{"compound": "Na4C4P3N", "space_group": "Fmm2", "system": "C2 order", "method": "r2SCAN", "energy relative to the Fmm2 order [meV/atom]": -2.466}
{"compound": "CdLi2SiS2Se2", "space_group": "Pc, no. 7", "method": "LDA", "remark": "doubtful: it includes the strain energy of another functional's geometry", "energy relative to the Fmm2 order [meV/atom]": -3.697}